First-principles data

r2SCAN+rVV10 predicts that one Cl atom + pristine 1L-MoS2 (1H phase, no substrate) (at the point of landing) (remark: within the noise) has a 2nd highest harmonic vibrational frequency of the guest (sheet fixed) of 54 cm-1 and a harmonic wavenumber ν̃ of the 3rd highest guest mode (rigid sheet) of 36 cm-1.

r2SCAN+rVV10 gives one CO molecule on a free-standing h-BN sheet one atomic layer thick with a hole made by removing 16 atoms in four pyrene-fused rings, its 10 edge atoms each bearing a single H (at the permeation transition state, relaxed defect with two inequivalent sides, one labeled upper) a largest harmonic wavenumber from the guest-only partial Hessian (sheet frozen) of 2183 cm-1.

r2SCAN+rVV10 predicts that one S atom on free-standing graphene with a single C vacancy whose 3 rim atoms are replaced by N (at the point of landing) has a largest harmonic wavenumber from the guest-only partial Hessian (sheet frozen) of 400 cm-1, a 2nd highest harmonic vibrational frequency of the guest (sheet fixed) of 357 cm-1 and a harmonic wavenumber ν̃ of the 3rd highest guest mode (rigid sheet) of 277 cm-1.

r2SCAN+rVV10 predicts that a single Cl atom on free-standing monolayer h-BN with a four-atom hole (one N and its three neighbours) whose 6 edge atoms are each terminated by one H (translocation transition state) (remark: within the noise) has a guest-only harmonic frequency, 3rd highest mode (sheet fixed, imaginary shown negative) of -85 cm-1.